- Zn2SeTe [P-4m2]: SevenNet-l3i5 (machine-learned potential) K0 52 GPa
- L10 FeNi [P4/mmm, tetragonal]: PET-OMat-S (machine-learned potential) K0 171 GPa
- rock salt lithium chloride [Fm-3m, cubic]: DFT-LDA K0 41 GPa [observed: bulk modulus 31.9 GPa (isothermal, static compression)]
- ordered CdS₀.₄Se₀.₂Te₀.₄ [R3m, rhombohedral]: DFT (PBEsol) K0 49 GPa